{"compound": "Cl substituting for Si at the Σ9 (221)[1-10] symmetric tilt grain boundary in fluorite CoSi2", "system": "boundary loaded with 2.36 solute atoms per nm²", "method": "r²SCAN", "shortest Cl–Co interatomic distance [Å]": 2.21, "shortest Cl–Si interatomic distance [Å]": 2.28, "Bader charge on the chlorine solute [e]": -0.69, "extra boundary-normal displacement of the grains compared with the clean boundary (positive = expansion) [Å]": 0.15}